PBEsol gives CsRbPdCl₄ [Pmmm] a Debye temperature from elastic wave velocities of 149.6 K.

PBEsol predicts that Sn2PbSi5 [Cmm2] (remark: without LO-TO splitting) has a top zone-centre optical mode of 415 1/cm.

LDA gives YZn₂Al₂ [I4/mmm] an electronic density of states near the Fermi level (within about 0.2 eV) of 0.258 states/eV per atom, a modulus of rigidity (Hill average) of 59.30 GPa, a polycrystalline Young's modulus (Hill) of 147.4 GPa, a C11 of 160.5 GPa, a C12 of 49.29 GPa and a C13 of 71.64 GPa.

PBEsol predicts that Hf₂MoFe [Fm3̄m] has a bulk elastic modulus of 177 GPa.

HSE06 gives Cr2InGaO8 [Imm2] (on the lattice of Mo2InGaO8) a largest local spin magnetic moment μ_spin of 1.710 Bohr magnetons.

PBEsol gives RbNa₂CuO₂ [I4mm] (in the KNa₂CuO₂ lattice) an average nearest-neighbor distance of 2.139 Å and a ⟨d⟩ from the Rb site to its 13 NNs of 3.189 Å.

HSE06 gives AgAl7 [P4/mmm] a ΔH_f of 0.01 eV atom⁻¹.

TM gives In₂As [P6₃/mmc] (remark: doubtful) an electronic density of states near the Fermi level (within about 0.2 eV) of 0.325 states/eV per atom.

rev-vdW-DF2 predicts that 2H-indium monoarsenide (-1.6% uniaxial strain parallel to [0001]) has a lowest optical phonon frequency at Γ (imaginary shown as negative) of 45.03 1/cm.

PBEsol gives Na3Au2I [P4/mmm] (remark: without LO-TO splitting) a top zone-centre optical mode of 187 1/cm.

SevenNet-l3i5 (machine-learned potential) predicts that Ba₂SbZnN [P4/mmm] (remark: without LO-TO splitting) has a top zone-centre optical mode of 300 1/cm.

r2SCAN gives Rb2MgHgF6 [Fm-3m] an atomic volume of 15.7 Å³ per atom.

CAM-B3LYP gives SnO2 [Pbca] (remark: doubtful: this method may have relaxed the cell to another structure than the given one) a lowest optical phonon frequency at Γ (imaginary shown as negative) of 79.92 1/cm.

PET-MAD-S 1.6 (machine-learned potential) gives Ti₈MgCd₃ [C2/m] an aggregate shear-wave velocity V_S of 2.662 km s⁻¹ and a Debye temperature from elastic wave velocities of 336.7 K.

HSE06 gives NiRuAl₂ [I4̄m2] (remark: doubtful: the cell is unstable against strain in DFT) a C11 of 70.55 GPa, a C12 of 390.3 GPa, a C13 of 127.5 GPa, a C33 of 261.3 GPa and a C44 of 65.84 GPa.

r2SCAN predicts that KLi2F3 [Immm] (-0.8% biaxial strain in the (010) plane) has an energy relative to the unstrained structure of 0.436 meV/atom and a ⟨σ_∥⟩ (tension positive) of -0.778 GPa.